First-principles data

crystal & symmetry & system & functional & remark & result & expt. \\
\hline
Fe1 O1 & C2/m, no. 12 & gap: HSE06, wavelength: 589, thickness: 500 & an independent-particle absorption spectrum (r2SCAN+U, shifted to HSE06's gap) & - & calculated absorption onset offset E_onset − Eg 0.74 eV; real part of the complex refractive index at 589 nm 1.86; refractive-index anisotropy at 589 nm 0.132 & Fe1 O1 (Fm-3m): refractive index = 2.32 (at 589 nm, approximate value) \\
Br6 Ge2 Sr1 & R3, no. 146 & - & rev-vdW-DF2 & - & V/N 33.2 A^3/atom & - \\
BaLa2ThO6 & P-3m1 & gap: HSE06, wavelength: 589, thickness: 500 & r2SCAN with independent particles and HSE06's gap, where absorption reaches 1 per μm & by direct transitions alone, 0.13 eV above the indirect gap & photon energy at which the absorption coefficient reaches 1 μm⁻¹ 4.67 eV & - \\
Bi1 Br3 & P42/m, no. 84 & - & r2SCAN+D4 & - & E_form -0.68 eV atom⁻¹ & Bi1 Br3 (P21/c): formation enthalpy = -276.1 kJ/mol, or -0.7154 eV/atom (298 K) \\
Al2 Be1 Se4 & I-4, no. 82 & - & HSEsol & - & V/N 21.7 A^3/atom & - \\
Ag1 Bi1 La1 Sb1 & P4/nmm, no. 129 & - & r2SCAN meta-GGA & - & V/N 27.8 A^3/atom & - \\
Ba1 P2 Zn2 & P63/mmc, no. 194 & - & r2SCAN meta-GGA & - & net magnetic moment μ 0.00 Bohr magnetons per atom & - \\
Ca1 O4 Sr1 V1 & P4/nmm, no. 129 & - & r2SCAN+U & - & highest magnetic moment on any atom 0.75 μ_B; magnetization 0.00 T; energy by which FM order is favored over the best competing order -70.7 meV per magnetic atom & - \\
Hf1 Ni4 Pt1 & F-43m, no. 216 & - & r2SCAN meta-GGA & - & highest magnetic moment on any atom 0.36 μ_B; magnetization 0.20 T; Fermi-level spin polarization magnitude 44 %; energy by which FM order is favored over the best competing order 8 meV per magnetic atom & - \\
Cs1 K1 Na1 P1 & P-6m2, no. 187 & - & LAK & - & E_form -0.35 eV atom⁻¹ & - \\
Ge1 I1 Sb1 Se2 & C2/m, no. 12 & - & HSE06 hybrid DFT & - & calculated direct gap Eg^dir 1.17 eV & - \\
KLiS & P4/nmm & - & r2SCAN+rVV10 & - & net magnetic moment μ 0.00 Bohr magnetons per atom & - \\